At the r2SCAN with half a core hole level, an O atom (neighbours Ga at 2.05 Å (which has 6 O), Zn at 2.05 Å (5 O), Ga at 2.09 Å (4 O), In at 2.15 Å (5 O); 2.85 Å from the defect) at an O vacancy (charge 0; the missing O was bonded to 2 Ga and 1 Zn; nearest metals Ga at 1.6 Å, Zn at 1.6 Å, Ga at 1.7 Å, Zn at 3.1 Å and In at 3.3 Å) in amorphous InGaZnO4 (remark: such values missed their lab check; a learned potential made the glass) shows an O K-edge XAS onset shift vs. the same atom in the defect-free structure of -0.29 eV and a shift of the intensity-weighted mean energy of the O K-edge absorption vs. the same atom with the defect absent of -0.22 eV.
According to r2SCAN with half a core hole, an O atom (neighbours Ga at 1.86 Å (which has 4 O), In at 2.13 Å (5 O), In at 2.23 Å (5 O), In at 2.31 Å (6 O); 2.62 Å from the defect) at an O vacancy (charge +2; the missing O was bonded to 1 In and 2 Ga; nearest metals Ga at 2.0 Å, In at 2.4 Å, Ga at 2.6 Å, Zn at 2.6 Å and In at 3.2 Å) in amorphous oxide with a metal composition of In:Ga:Zn = 1:2:1 (remark: such values missed their lab check; a learned potential made the glass; includes a lasting rearrangement of the glass) has an O K-edge XAS onset shift vs. the same atom in the defect-free structure of 0.44 eV and a shift of the intensity-weighted mean energy of the O K-edge absorption vs. the same atom with the defect absent of 0.18 eV.
According to LAK with a full core hole on r2SCAN geometries, an O atom (of a hydroxyl; neighbours In at 2.12 Å (which has 6 O), In at 2.27 Å (5 O), In at 2.31 Å (6 O); H at 1.002 Å; 1.0 Å from the defect) at interstitial H (charge +1; as a hydroxyl; nearest metals In at 2.7 Å, In at 2.7 Å, In at 2.8 Å, In at 2.8 Å and In at 2.9 Å) in amorphous oxide with a metal composition of In:Ga:Zn = 10:1:1 (remark: such values missed their lab check; a learned potential made the glass) has an O K-edge XAS onset shift vs. the same atom in the defect-free structure of 2.23 eV and a shift of the intensity-weighted mean energy of the O K-edge absorption vs. the same atom with the defect absent of 1.26 eV.
At the r2SCAN with half a core hole level, an O atom (neighbours Ga at 1.81 Å (which has 4 O), Zn at 1.90 Å (5 O), In at 2.23 Å (6 O); 3.4 Å from the defect) at an O vacancy (charge 0; the missing O was bonded to 2 In and 1 Ga; nearest metals In at 1.7 Å, In at 2.3 Å, Ga at 2.4 Å, Ga at 3.1 Å and Zn at 3.5 Å) in amorphous oxide with a metal composition of In:Ga:Zn = 3:1:2 (remark: such values missed their lab check; a learned potential made the glass; it may ionize in a larger cell) shows an O K-edge XAS onset shift vs. the same atom in the defect-free structure of -0.36 eV and a shift of the intensity-weighted mean energy of the O K-edge absorption vs. the same atom with the defect absent of 0.16 eV.
At the r2SCAN with half a core hole level, an O atom (of a hydroxyl; neighbours Ga at 1.97 Å (which has 5 O), Zn at 2.10 Å (4 O), Zn at 2.21 Å (4 O); H at 0.971 Å; 0.97 Å from the defect) at interstitial H (charge +1; as a hydroxyl; nearest metals Ga at 2.3 Å, Zn at 2.4 Å, Zn at 2.5 Å, Zn at 2.6 Å and In at 3.1 Å) in amorphous oxide with a metal composition of In:Ga:Zn = 1:1:2 (remark: such values missed their lab check; a learned potential made the glass) shows an O K-edge XAS onset shift vs. the same atom in the defect-free structure of 1.94 eV and a shift of the intensity-weighted mean energy of the O K-edge absorption vs. the same atom with the defect absent of 0.86 eV.
At the r2SCAN with a full core hole level, an O atom (of a hydroxyl; neighbours In at 2.21 Å (which has 6 O), In at 2.33 Å (6 O), In at 2.44 Å (5 O); H at 1.005 Å; 1.01 Å from the defect) at interstitial H (charge +1; as a hydroxyl; nearest metals In at 2.5 Å, In at 2.6 Å, In at 2.7 Å, In at 2.7 Å and In at 3.0 Å) in amorphous oxide with a metal composition of In:Ga:Zn = 5:1:3 (remark: such values missed their lab check; a learned potential made the glass) shows an O K-edge XAS onset shift vs. the same atom in the defect-free structure of 1.45 eV and a shift of the intensity-weighted mean energy of the O K-edge absorption vs. the same atom with the defect absent of 1.27 eV.
According to r2SCAN with half a core hole, an O atom (neighbours Zn at 1.99 Å (which has 4 O), In at 2.06 Å (4 O), In at 2.18 Å (5 O), In at 2.44 Å (5 O); 2.7 Å from the defect) at an O vacancy (charge 0; the missing O was bonded to 2 In and 1 Zn; nearest metals Zn at 1.6 Å, In at 1.9 Å, In at 2.3 Å, Zn at 2.7 Å and Zn at 3.1 Å) in a-InZnO (In:Zn = 1:3) (remark: such values missed their lab check; a learned potential made the glass; it may ionize in a larger cell) has an O K-edge XAS onset shift vs. the same atom in the defect-free structure of -0.57 eV and a shift of the intensity-weighted mean energy of the O K-edge absorption vs. the same atom with the defect absent of -0.20 eV.
At the r2SCAN with half a core hole level, an O atom (of a hydroxyl; neighbours In at 2.18 Å (which has 6 O), In at 2.22 Å (6 O), In at 2.38 Å (7 O); H at 0.980 Å; 0.98 Å from the defect) at interstitial H (charge +1; as a hydroxyl; nearest metals In at 2.6 Å, In at 2.7 Å, In at 2.7 Å, In at 3.0 Å and Ga at 3.0 Å) in a-InGaO (In:Ga = 1:1) (remark: such values missed their lab check; a learned potential made the glass; includes a lasting rearrangement of the glass) shows an O K-edge XAS onset shift vs. the same atom in the defect-free structure of 2.14 eV and a shift of the intensity-weighted mean energy of the O K-edge absorption vs. the same atom with the defect absent of 1.75 eV.
At the LAK with a full core hole on r2SCAN geometries level, an O atom (neighbours Zn at 2.05 Å (which has 4 O), In at 2.13 Å (5 O), In at 2.13 Å (5 O), In at 2.14 Å (6 O); 2.67 Å from the defect) at an O vacancy (charge 0; the missing O was bonded to 3 In and 1 Zn; nearest metals Zn at 1.9 Å, In at 2.1 Å, In at 2.2 Å, In at 2.7 Å and Zn at 3.3 Å) in a-InZnO (In:Zn = 1:1) (remark: such values missed their lab check; a learned potential made the glass; the structure isn't a minimum in HSE06; it may ionize in a larger cell) shows an O K-edge XAS onset shift vs. the same atom in the defect-free structure of -0.66 eV and a shift of the intensity-weighted mean energy of the O K-edge absorption vs. the same atom with the defect absent of -0.07 eV.
According to r2SCAN with half a core hole, an O atom (of a hydroxyl; neighbours Ga at 2.01 Å (which has 4 O), Zn at 2.07 Å (4 O), In at 2.27 Å (5 O); H at 1.013 Å; 1.01 Å from the defect) at interstitial H (charge +1; as a hydroxyl; nearest metals Ga at 2.4 Å, In at 2.6 Å, In at 2.6 Å, Zn at 2.7 Å and Zn at 2.9 Å) in amorphous oxide with a metal composition of In:Ga:Zn = 1:3:6 (remark: such values missed their lab check; a learned potential made the glass) has an O K-edge XAS onset shift vs. the same atom in the defect-free structure of 2.01 eV and a shift of the intensity-weighted mean energy of the O K-edge absorption vs. the same atom with the defect absent of 1.32 eV.
According to r2SCAN with a full core hole, an O atom (neighbours Ga at 1.94 Å (which has 5 O), Zn at 2.05 Å (4 O), In at 2.21 Å (5 O), In at 2.23 Å (6 O); 2.57 Å from the defect) at an O vacancy (charge +2; the missing O was bonded to 3 In and 1 Zn; nearest metals Zn at 2.1 Å, In at 2.4 Å, In at 2.7 Å, In at 2.8 Å and Ga at 3.2 Å) in amorphous oxide with a metal composition of In:Ga:Zn = 4:1:1 (remark: such values missed their lab check; a learned potential made the glass; includes a lasting rearrangement of the glass) has an O K-edge XAS onset shift vs. the same atom in the defect-free structure of -0.09 eV and a shift of the intensity-weighted mean energy of the O K-edge absorption vs. the same atom with the defect absent of 0.02 eV.
At the LAK with a full core hole on r2SCAN geometries level, an O atom (of a hydroxyl; neighbours In at 2.28 Å (which has 6 O), In at 2.30 Å (6 O), In at 2.31 Å (6 O); H at 0.977 Å; 0.98 Å from the defect) at interstitial H (charge +1; as a hydroxyl; nearest metals In at 2.6 Å, Zn at 2.7 Å, In at 2.7 Å, Ga at 2.7 Å and In at 2.8 Å) in amorphous oxide with a metal composition of In:Ga:Zn = 3:1:1 (remark: such values missed their lab check; a learned potential made the glass) shows an O K-edge XAS onset shift vs. the same atom in the defect-free structure of 1.73 eV and a shift of the intensity-weighted mean energy of the O K-edge absorption vs. the same atom with the defect absent of 0.72 eV.
At the LAK with a full core hole on r2SCAN geometries level, an O atom (neighbours Zn at 1.93 Å (which has 4 O), In at 2.09 Å (4 O), In at 2.29 Å (5 O), Zn at 2.42 Å (5 O); 2.71 Å from the defect) at an O vacancy (charge +2; the missing O was bonded to 2 In and 1 Ga; nearest metals In at 2.2 Å, Ga at 2.7 Å, Zn at 2.7 Å, In at 2.7 Å and Zn at 3.0 Å) in amorphous In-Ga-Zn oxide (In:Ga:Zn = 2:1:1) (remark: such values missed their lab check; a learned potential made the glass) shows an O K-edge XAS onset shift vs. the same atom in the defect-free structure of -1.23 eV and a shift of the intensity-weighted mean energy of the O K-edge absorption vs. the same atom with the defect absent of 0.01 eV.
According to r2SCAN with half a core hole, an O atom (neighbours Ga at 1.83 Å (which has 4 O), Ga at 1.93 Å (4 O), Ga at 2.02 Å (5 O); 2.38 Å from the defect) at an O vacancy (charge 0; the missing O was bonded to 4 Ga; nearest metals Ga at 1.4 Å, Ga at 2.0 Å, Ga at 2.1 Å, Ga at 2.2 Å and Ga at 3.4 Å) in amorphous Ga2O3 (remark: such values missed their lab check; a learned potential made the glass) has an O K-edge XAS onset shift vs. the same atom in the defect-free structure of -0.27 eV and a shift of the intensity-weighted mean energy of the O K-edge absorption vs. the same atom with the defect absent of -0.32 eV.
According to LAK with a full core hole on r2SCAN geometries, an O atom (neighbours In at 2.05 Å (which has 5 O), In at 2.15 Å (5 O), In at 2.31 Å (6 O), In at 2.54 Å (6 O); 2.59 Å from the defect) at an O vacancy (charge +2; the missing O was bonded to 3 In and 1 Zn; nearest metals In at 2.4 Å, In at 2.5 Å, Zn at 2.7 Å, In at 2.9 Å and Zn at 3.1 Å) in amorphous oxide with a metal composition of In:Ga:Zn = 5:1:6 (remark: such values missed their lab check; a learned potential made the glass) has an O K-edge XAS onset shift vs. the same atom in the defect-free structure of -1.34 eV and a shift of the intensity-weighted mean energy of the O K-edge absorption vs. the same atom with the defect absent of -0.19 eV.
At the r2SCAN with half a core hole level, an O atom (of a hydroxyl; neighbours Zn at 2.02 Å (which has 4 O), In at 2.21 Å (6 O), Zn at 2.26 Å (5 O); H at 0.970 Å; 0.97 Å from the defect) at interstitial H (charge +1; as a hydroxyl; nearest metals Zn at 2.5 Å, Zn at 2.7 Å, Zn at 2.8 Å, In at 2.9 Å and Ga at 3.6 Å) in amorphous oxide with a metal composition of In:Ga:Zn = 4:2:3 (remark: such values missed their lab check; a learned potential made the glass) shows an O K-edge XAS onset shift vs. the same atom in the defect-free structure of 2.32 eV and a shift of the intensity-weighted mean energy of the O K-edge absorption vs. the same atom with the defect absent of 1.15 eV.
At the LAK with a full core hole on r2SCAN geometries level, an O atom (of a hydroxyl; neighbours Zn at 1.99 Å (which has 4 O), In at 2.16 Å (6 O), In at 2.51 Å (6 O); H at 0.971 Å; 0.97 Å from the defect) at interstitial H (charge +1; as a hydroxyl; nearest metals Zn at 2.3 Å, In at 2.5 Å, Zn at 2.6 Å, In at 2.6 Å and In at 2.8 Å) in amorphous In-Ga-Zn oxide (In:Ga:Zn = 2:2:1) (remark: such values missed their lab check; a learned potential made the glass) shows an O K-edge XAS onset shift vs. the same atom in the defect-free structure of 2.14 eV and a shift of the intensity-weighted mean energy of the O K-edge absorption vs. the same atom with the defect absent of 0.96 eV.